Simulation summary

shorted metal-ferroelectric-metal structure of Pca2_1 Hf0.5Zr0.5O2(001) with Mo(110) as top and bottom electrodes, 8 cation planes thick, ordered alloy, bcc Mo strained to fit the film, abrupt single-domain model, polarization counted from cubic fluorite, with 1 O removed for each outermost cation at its top interface, polarized toward the top interface, at the interface that the polarization points away from
functional: r²SCAN+rVV10
remark: not checked against measurements
distance between the film's outermost cation plane and the first electrode plane: 2.75 angstrom
buckling of the interfacial electrode plane: 0.29 angstrom
areal Bader charge density of the nearer half of the electrode: 2.86 e/nm²
average atoms-in-molecules (AIM) charge q(O) of the film's outermost oxygen: -1.25 e
furthest extent of the film's oxygen beyond its last cation layer towards the electrode: 1.44 angstrom